crystal, system, theory, remark, ionization potential [eV]
ZrSeHI, "sheet, two layers, parallel, Se over H", r²SCAN, doubtful, 3.0
NbS₂H, "two-dimensional (2D) nanosheet, bilayer, 180° twist, S on top of S", r²SCAN+D3(BJ), -, 6.7
BSe, "sheet, two layers, parallel, Se over B", rVV10, -, 5.5